Simulation summary

unimolecular decomposition of CF3CHFCHF2(g) to CHF2CHCF3(g) and F(g), parent molecule: 1,1,1,2,3,3-hexafluoropropane by ωB97M-V//ωB97X-D3(BJ) (remark: not checked against measurements) => bond strength (BDE, 0 K) 4.70 eV
gas-phase dissociation V(O)Me → VO + CH3 by r2SCAN-D4//ωB97X-D3(BJ) (remark: not checked against measurements) => bond strength (BDE, 0 K) 2.19 eV
gas-phase dissociation AsH(tBu) → AsH + tBu by PBE0-D3(BJ)//ωB97X-D3(BJ) (remark: not checked against measurements) => bond strength (BDE, 0 K) 2.14 eV
vapor-phase Ta(SH)4 splitting into neutral Ta(SH)3 and SH fragments by PBE0-D3(BJ)//ωB97X-D3(BJ) (remark: not checked against measurements; a ground state's spin is unsure) => bond strength (BDE, 0 K) 3.85 eV
the gas-phase dissociation InBr3(CO) → InBr3 + CO by CCSD(T)//ωB97X-D3(BJ) (remark: not checked against measurements) => bond strength (BDE, 0 K) 0.30 eV
the gas-phase dissociation HOI → OH + I by PBE0-D3(BJ)//ωB97X-D3(BJ) (remark: not checked against measurements) => bond strength (BDE, 0 K) 1.94 eV
unimolecular decomposition of WSF2(g) to WF2(g) and S(g) by B2GP-PLYP-D3(BJ)//ωB97X-D3(BJ) (remark: not checked against measurements; a ground state's spin is unsure) => bond strength (BDE, 0 K) 5.48 eV
gas-phase dissociation AlMe(OSiH3) → AlMe + SiH3O by PBE0-D3(BJ)//ωB97X-D3(BJ) (remark: not checked against measurements) => bond strength (BDE, 0 K) 4.22 eV
the gas-phase dissociation SnF3I → SnF3 + I by r2SCAN-D4//ωB97X-D3(BJ) (remark: not checked against measurements) => bond strength (BDE, 0 K) 2.42 eV
the gas-phase dissociation SnMe3(SiCl3) → SnMe3 + SiCl3 by PBE0-D3(BJ)//ωB97X-D3(BJ) (remark: not checked against measurements) => bond strength (BDE, 0 K) 2.96 eV
the gas-phase dissociation Cr(OH) → Cr + OH by PBE0-D3(BJ)//ωB97X-D3(BJ) (remark: not checked against measurements) => bond strength (BDE, 0 K) 3.47 eV
gas-phase dissociation Ni(CO)2(NMe3) → Ni(CO)2 + NMe3 by r2SCAN-D4//ωB97X-D3(BJ) (remark: not checked against measurements) => bond strength (BDE, 0 K) 1.24 eV